DFT results

Calculations on W<sub>4</sub>S<sub>6</sub>TeSe (Cm, No. 8) with vdW-DF-cx (remark: doubtful: it includes the strain energy of another functional's geometry) yield an energy of mixing from W2S3Se and W2S3Te in the Pm structure of 0.430 meV/atom.